When an ordered alloy with B substituting for 1 of 8 Si atoms in elemental silicon (Fd-3m) (neutral Si7B cell of symmetry P-43m, in shear on (111) along [11-2], other stresses relaxed) is calculated with DFT (r2SCAN), the normal strain ε<sub>n</sub> across the shear plane at γ = 1.4% is 0.0 %, the normal strain ε<sub>n</sub> across the shear plane at γ = 3.5% is -0.1 %, the normal strain ε<sub>n</sub> across the shear plane at γ = 7% is -0.3 %, the normal strain ε<sub>n</sub> across the shear plane at γ = 10.5% is -0.5 %, the normal strain ε<sub>n</sub> across the shear plane at γ = 14% is -0.6 % and the normal strain ε<sub>n</sub> across the shear plane at γ = 17.5% is -0.7 %.
When the reaction Rh(C2H4)(Cp)* → Rh(C2H4)* + (Cp)* on Si-terminated MnP-type RhSi(011) (axes b < a < c) is calculated with r²SCAN+rVV10//rev-vdW-DF2 (remark: this method puts whole depositions too far uphill), the energy of reaction with all species adsorbed separately is 0.10 eV.
We ran ωB97M-V/SMD//B3LYP-D4 on the Ti–O bond-breaking reaction of Ti(OH)<sub>3</sub>-OTi(OH)<sub>3</sub> (TiO<sub>2</sub> cluster model) in water with NH<sub>2</sub>OH as the O-nucleophile (3 further explicit waters, etchant at 1 mol/L, direct path with no adduct) (remark: this method missed its lab check; rough, as its top isn't a saddle; a lower path may exist; the metal has fewer neighbors than in many solids, so may react far more easily than its film; the metal may hold too few waters; ωB97M-V's barriers on metals are below measured ones; forms with a further bridge, which can be much lower, were left out) and found that its largest free energy barrier at 25 °C measured from the reactants or any preceding on- or off-pathway minimum is 41.9 kJ/mol and its base-10 logarithm of the per-bond Eyring rate in s⁻¹ at 25 °C and an etchant concentration of 1 mol L⁻¹ is 5.5.
When a C atom (bonded to 2 H and 2 C; one of 2 alike) of intact adsorbed BuNH2 on Mo(110), with half a layer of O in threefold hollows (2×1) (coverage 0.89 per nm²) is calculated with RPBE ΔSCF on r²SCAN+rVV10 geometries (remark: not checked against measurements; the hole is probably overscreened in this small cell), the core-level C 1s binding-energy shift (relative to C bonded to 2 H and 2 C in gaseous BuNH2, 1.52 and 1.52 Å from its heavy neighbours, after adding the adsorbate-free surface's work function) is -0.41 eV.
We ran RPBE on Au/Ru(0001) (single adatom, 1 ML H in fcc hollows) (remark: the same calculation in r2SCAN+rVV10 missed its lab check on barriers) and found that its hopping diffusion barrier E<sub>hop</sub> along the lowest-barrier direction is 0.234 eV.
When one added water molecule (whole or as two hydroxyls) in amorphous In-Zn oxide (In:Zn = 1:1) (Fermi level at the conduction band minimum, against water vapour) is calculated with DD-PBE0 (remark: a learned potential made the glass; not checked against measurements, and a related check on crystals missed; without dispersion), the standard deviation over sites beside voids of the formation energy (charge 0, as two hydroxyls) is 0.33 eV and the standard deviation over sites beside voids of the formation energy (charge 0, as a whole molecule) is 0.32 eV.
When the reaction Mo(NtBu)2(NMe2)2 → Mo(NtBu)2(NMe2)* + NMe2* (Mo(NtBu)2(NMe2)2 = bis(tert-butylimido)bis(dimethylamido)molybdenum) at a full inhibitor layer of aniline (bound by aniline → C6H6N* + ½ H2; 2.0 per nm²), less one molecule per cell, on clean W(110) (1.48 nm² cell) is calculated with optB88-vdW//r²SCAN+rVV10 (remark: not checked against measurements), the E<sub>TS</sub> relative to the separated reactants is -1.82 eV, the activation energy E<sub>a</sub> referenced to the adsorbed state is 0.44 eV, the inhibitor-induced shift in transition-state energy (inhibited minus uninhibited surface, each at its best site) is 2.97 eV and the E(adsorbed products) − E(separated reactants) is -2.84 eV.
When a surface Ir atom (bonded to O and 9 Ir, and to Ga of the adsorbate; 1.2 Å below the adsorbate-free surface's top heavy atom; one of 3 alike) beside reacted GaMe3 (split into CH3Ga (on Ir) and 2 × CH3 (on Ir)) on Ir(111)-(2×2) with 0.25 ML of O in fcc sites (coverage 0.98 per nm²) is calculated with r²SCAN ΔSCF on r²SCAN+rVV10 geometries (remark: its lab check passed, but had no case like this; other products may be lower), the Fermi-referenced Ir 4f7/2 XPS binding energy calibrated to a single measured peak is 60.67 eV, the iridium 4f7/2 core-electron binding energy shift (ΔCEBE) from the same level in the substrate is -0.13 eV, the initial-state term of ΔE<sub>B</sub>(Ir 4f7/2) relative to the substrate line is -0.24 eV and the final-state relaxation term in BE(Ir 4f7/2) − BE(substrate Ir 4f7/2) is 0.11 eV.